| compound | space group | case | method | valence band maximum below the vacuum level [eV] |
|---|---|---|---|---|
| Pt3Se2S4 | - | sheet | MS2 | 6.32 |
| ZrTiO4 | - | (100) film, about 8 Å thick | PBEsol | 6.87 |
| YLuO3 | P63/mmc | (11-20) surface, 3.6 Å film | AM05 | 4.94 |
| Cd3HgSeTe3 | R3m | (11-20)-oriented surface, thickness t = 4.5 Å | PBE | 5.26 |
| magnesium dicarbide | I4/mmm | (001)-oriented surface, thickness t = 14.1 Å | PBE | 6.89 |
| BiNbS2Se2 | Pm | sheet, 1 layer | LDA | 5.75 |
| Si3Ge2Sn | P3m1 | (11-20) surface, 4.1 Å film, hydrogen-capped | PBE | 5.04 |
| SnPtS4 | P2/m | sheet, 2 layers | LDA | 6.26 |